Simulation summary

Mn2VPO7 in #8, neutral Li interstitial defect, supercell size: 33 atoms / PBEsol / total spin moment per cell 31 μB / maximum site-projected spin moment 4.049 μB
Cd4HgZn3Se8 in #156, Sb dopant on a Se site (site 4 of 8), on 1 of 24 sublattice sites / r²SCAN+D3(BJ)-ATM (remark: doubtful: the moment doesn't fit the electron count, so bands are partly filled on this k-mesh) / total spin moment per cell 0.538 μB / maximum site-projected spin moment 0.134 μB
TaS2 in R-3m, Mn substituting for Ta, 1 in 8 / HSE06 (remark: doubtful) / total spin moment per cell 4.832 μB
ZnFePO5 in P-1, Sb substituting for P, 1 in 4 / PBEsol / total spin moment per cell 0.002 μB / maximum site-projected spin moment 3.537 μB
NiBi2PtO6 in #146, neutral H interstitial defect, supercell size: 30 atoms / PBEsol+U / total spin moment per cell 5 μB / maximum site-projected spin moment 1.728 μB
Sc3GaN4 in Pmmm, Si substituting for N (site 4 of 5), 12.5% Si / r2SCAN (remark: doubtful) / total spin moment per cell 0.111 μB / maximum site-projected spin moment 0.038 μB
epsilon-MoO3, Co dopant on a Mo site, on 1 of 8 sublattice sites / r²SCAN+rVV10 / total spin moment per cell 3 μB / maximum site-projected spin moment 1.012 μB
Mn2FeAl in #216, neutral Al-on-Mn antisite defect (next to 4 Fe and 4 Mn), supercell size: 32 atoms / r²SCAN+rVV10 (remark: doubtful: a reported test of magnetic order or of stability may not show what is said of it) / total spin moment per cell 67.29 μB / maximum site-projected spin moment 3.507 μB
double perovskite Sr2CaMoO6, Ta dopant on a Mo site, on 1 of 4 sublattice sites / PBEsol / total spin moment per cell 1 μB / maximum site-projected spin moment 0.142 μB
1T-PtS2 in P-3m1, Nb substituting for Pt, 1 in 9 / r²SCAN+rVV10 / total spin moment per cell 1 μB / maximum site-projected spin moment 0.479 μB
MgMoF5 in #15, neutral F vacancy defect (site 3 of 3), supercell size: 28 atoms / r2SCAN (remark: not the ground state) / total spin moment per cell 13 μB / maximum site-projected spin moment 2.276 μB
CdGa2O4 in P-42m, neutral Cd vacancy, 28-atom cell / r2SCAN / total spin moment per cell 2 μB / maximum site-projected spin moment 0.444 μB